crystal, space group, case, theory, remark, result
4H-silicon carbide, No. 186, "Mn-for-Si substitution, 4H polytype, charge +1, spin 1, on the hexagonal site of Si, about C3v symmetry, nucleus: C with 4 Si at 1.87 to 1.90 Å, 3.61 Å from the atom with the most spin, mean of 3 alike", PBEsol on HSE06 geometries, may be spin-contaminated, "¹³C Fermi contact term a 0.78 MHz; dipolar part of the ¹³C hyperfine interaction, (A∥ − A_iso)/2 0.50 MHz; Voronoi atomic spin population ρ 0.001 electrons"
cubic carbon, No. 227, "defect pair of a C interstitial and a C interstitial, charge +1, spin 1/2, about C2h symmetry, nucleus: C with 4 C at 1.48 to 1.55 Å, 2.43 Å from the atom with the most spin, mean of 4 alike", r2SCAN on HSE06 geometries, in a test radical the isotropic part was over 25% off the all-electron value, "¹³C Fermi contact term a 7.24 MHz; dipolar part of the ¹³C hyperfine interaction, (A∥ − A_iso)/2 1.61 MHz"
alpha-quartz silica, -, "defect pair of a C-for-O substitution and a C-for-Si substitution, charge -1, spin 1/2, about C1 symmetry, nucleus: C with 3 O at 1.39 to 1.42 Å and 1 C at 1.50 Å, part of the defect, 1.5 Å from the atom with the most spin", DFT-HSE06, this charge is never the stable one, "¹³C Fermi contact term a -30.2 MHz; dipolar part of the ¹³C hyperfine interaction, (A∥ − A_iso)/2 1.60 MHz; Voronoi atomic spin population ρ 0.008 electrons; s-orbital spin population in the atom's PAW sphere -0.004 electrons; p contribution to the site's PAW-sphere spin magnetisation -0.012 electrons"
beta-silicon nitride, No. 176, "defect pair of a C-for-N substitution and a N vacancy, charge +1, spin 1/2, on the N site with 3 Si at a mean 1.74 Å and the N site with 3 Si at a mean 1.74 Å, about C1 symmetry, nucleus: C with 3 Si at 1.82 to 1.85 Å, part of the defect and with the most spin", DFT-HSE06, this charge is never the stable one, "¹³C Fermi contact term a 65.0 MHz; dipolar part of the ¹³C hyperfine interaction, (A∥ − A_iso)/2 66.7 MHz; Voronoi atomic spin population ρ 0.783 electrons; s-orbital spin population in the atom's PAW sphere 0.022 electrons; p contribution to the site's PAW-sphere spin magnetisation 0.374 electrons"